1. Ag3NiLa4 (No. 123): r2SCAN meta-GGA calculated bandgap energy 0.00 eV
2. BiAcSr2O6 (No. 14): r2SCAN meta-GGA conduction-band density-of-states effective mass 0.64 m₀, effective DOS Nc (T = 300 K) 1.3e+19 per cm³, ΔE to next CB 0.13 eV, effective mass (holes) 1.9 m₀, hole DOS mass mdh 2.3 m₀, VB effective density of states at room temperature 8.9e+19 per cm³
3. Zr3RhPt2ZnAl2 (Amm2): r2SCAN meta-GGA elastic constant C44 61.3 GPa, elastic constant C55 81.0 GPa, elastic constant C66 77.6 GPa
4. SrPdAgGe2 (I-4m2): r2SCAN meta-GGA imaginary dielectric function ε2 (interband only) at 0.5 eV 37, imaginary dielectric function ε2 (interband only) at 0.75 eV 21, imaginary dielectric function ε2 (interband only) at 1 eV 12, imaginary dielectric function ε2 (interband only) at 1.25 eV 11, imaginary dielectric function ε2 (interband only) at 1.5 eV 10, imaginary dielectric function ε2 (interband only) at 2 eV 8.8
5. Ga13Mg3 (No. 38): r2SCAN meta-GGA lightness in the CIE L*a*b* color space 96, a* 0.00, b* 0.00, colour coordinate C* (CIELAB) 0.00
6. FrGaS2 (C2/c): r²SCAN+rVV10 avg. Bader vol. (Fr) 43.0 Å3, avg. Bader vol. (Ga) 12.2 Å3, avg. Bader vol. (S) 34.8 Å3
7. Mg10FeO11 (P-1): r²SCAN+U E above hull 6 meV/atom, mass density 3.82 g/cc
8. ScPd3O6 (No. 65): r2SCAN meta-GGA net spin moment 0.00 Bohr magnetons per atom